DFT results

crystal & system & method & remark & ²H QCC (C_Q) [MHz] & electric field gradient asymmetry parameter \\
\hline
underdense amorphous InGaZnO$_4$ of density 4.75 g/cm³ & H atom (of a hydroxyl; nearest O at 0.989 and 1.81 Å; its O has Ga at 1.94 Å (which has 4 O), Zn at 2.19 Å (4 O), Zn at 2.21 Å (4 O)) at interstitial H (charge +1; as a hydroxyl; nearest metals Ga at 2.4 Å, Ga at 2.6 Å, Zn at 2.7 Å, Zn at 2.9 Å and In at 3.2 Å) & LAK on r2SCAN geometries & such values missed their lab check, which had only other elements; a learned potential made the glass & 0.224 & 0.05 \\
a-InZnO (In:Zn = 2:1) & H atom (of a hydroxyl; nearest O at 0.982 and 1.80 Å; its O has Zn at 2.02 Å (which has 4 O), Zn at 2.13 Å (5 O), In at 2.24 Å (6 O)) at interstitial H (charge +1; as a hydroxyl; nearest metals Zn at 2.3 Å, In at 2.6 Å, In at 2.6 Å, Zn at 2.6 Å and In at 2.9 Å) & r2SCAN & such values missed their lab check, which had only other elements; a learned potential made the glass & 0.241 & 0.04 \\